First-principles data

1. AgSe(110) slab (F-43m, cubic), 6.3 Å slab: GGA-PBE surface formation energy 0.3 J/m²